Simulation summary

r²SCAN on r²SCAN+rVV10 geometries predicts that one triplet O2 molecule in Sc<sub>2</sub>O<sub>3</sub> (amorphous) (at one cell's bottleneck, in a ring of 4 Sc and 4 O atoms, centred 1.1 Å from the nearest atom of the undisturbed glass, closest contact O to Sc 2.21 Å) (remark: not checked against measurements; a learned potential made the glass; bonds of the glass change; the search can miss sites where the gas takes an electron or reacts; for the intact gas, which may also react with the glass; the gas is partly an ion, which semilocal DFT favours; some of the gas's spin passes to the glass; one of the path's saddles is unconfirmed, so the barrier may be too low; a lower path may be missing) has an activation energy for permeation, from the gas phase to the top of the easiest path through the glass of 3.46 eV and a migration energy E<sub>m</sub> (deepest site to the peak of the lowest-barrier path across the glass) of 2.50 eV. r²SCAN+rVV10 predicts that the reaction Si-O + NH3 → Si-NH2 + H-O of one molecule with one Si-O bond in borosilicate glass with four B to 15 Si (modelled as Si30B8O72) (at one 1.61 Å bond picked as typical, with the attacked Si bonded to 4 O, and the leaving O to 2 Si at an angle of 153° to the bond) (remark: not checked against measurements; the glass is a bond-switching model; other bonds change too) has a pre-reactive complex energy relative to the separated reactants (free molecule and empty glass) of -0.67 eV.